At the r2SCAN level, a neutral vacant zirconium site in ZrHf2Se3Te3 (P3m1, no. 156) (36-atom cell, chemical potentials of the pure elements) (remark: doubtful: it includes the strain energy of another functional's geometry) shows a formation energy of 5.19 eV.
At the PBE level, a (100) film of TiNbO4 (about 10 Å thick ({110} on the underlying tetragonal axes)) shows a work function of 4.72 eV.
At the PBE level, the (11-20) surface of TiNbCN (R3m) (9.3 Å film) shows a surface energy of 2.72 J/m².
At the r2SCAN+rVV10 level, Cr substituting for Ta (site 2 of 2) in TaSi2C3 (P3m1) (1 in 8) shows a density of states within about 0.4 eV of the Fermi level of 0.143 states/eV per atom, a spin polarisation near the Fermi level of -0.10 %, a net spin moment of the cell of 2.335 μB and a largest spin moment on one atom of 1.618 μB.